Computed values

DFT-r2SCAN run on Ru₆MnSi₅ (#164) finished: total magnetic moment per atom = 0.3 μ_B/atom
DFT-r2SCAN run on U₄Na₃O₁₂ (#204) (remark: the magnetic order is undecided) finished: total magnetic moment per atom = 0.0 μ_B/atom
HSE06+D3 run on NaLaW2O8 (I-4) finished: total magnetic moment per atom = 0.0 μ_B/atom
DFT-r2SCAN run on ZrPbO₄ (#88) finished: total magnetic moment per atom = 0.0 μ_B/atom
r2SCAN+rVV10 run on Mg2CdZnTe4 (I-42m) finished: total magnetic moment per atom = 0.0 μ_B/atom
r2SCAN+rVV10 run on NbPdB (Cmcm) finished: total magnetic moment per atom = 0.0 μ_B/atom
DFT-r2SCAN run on face-centered cubic cadmium finished: total magnetic moment per atom = 0.0 μ_B/atom
r2SCAN+rVV10 run on ThSiSe (#139) finished: total magnetic moment per atom = 0.0 μ_B/atom
DFT-HSE06 run on CdAg₂GeSeS₃ (#8) finished: total magnetic moment per atom = 0.0 μ_B/atom
DFT-r2SCAN run on AlSiCN (#26) finished: total magnetic moment per atom = 0.0 μ_B/atom
r2SCAN+rVV10 run on Al₃Hf₄ (#191) finished: total magnetic moment per atom = 0.0 μ_B/atom
r2SCAN+D4 run on La₃N₂ (#164) (remark: the magnetic order is undecided) finished: total magnetic moment per atom = 0.1 μ_B/atom
DFT-r2SCAN run on Co(H₂PO₂)Cl·H₂O (#61) finished: total magnetic moment per atom = 0.0 μ_B/atom
DFT-r2SCAN run on Pt₄Rh (#87) finished: total magnetic moment per atom = 0.5 μ_B/atom
DFT-r2SCAN run on AlCo₃Mn₂ (#65) finished: total magnetic moment per atom = 1.3 μ_B/atom
r2SCAN+rVV10 run on TiBi₇Sb₂₄Se₄₈ (#8) (remark: the magnetic order is undecided) finished: total magnetic moment per atom = 0.0 μ_B/atom
DFT-r2SCAN run on Au₃Ag₃Li (#176) finished: total magnetic moment per atom = 0.0 μ_B/atom
DFT-r2SCAN run on Ti₂NdLiO₆ (#26) (remark: 4f moments left out) finished: total magnetic moment per atom = 0.0 μ_B/atom
r2SCAN+D4 run on BiYTe₃ (#160) finished: total magnetic moment per atom = 0.0 μ_B/atom
DFT-r2SCAN run on beta-Li3PO4 (Pmn21) finished: total magnetic moment per atom = 0.0 μ_B/atom
r2SCAN+U run on TiCrF₆ (#139) finished: total magnetic moment per atom = 0.0 μ_B/atom
r2SCAN+rVV10 run on SrPtP₂O₈ (#12) finished: total magnetic moment per atom = 0.0 μ_B/atom
DFT-PBEsol run on MnP-type palladium monogermanide (#62) finished: total magnetic moment per atom = 0.0 μ_B/atom
DFT-r2SCAN run on Zr₇AlN₈ (#225) finished: total magnetic moment per atom = 0.0 μ_B/atom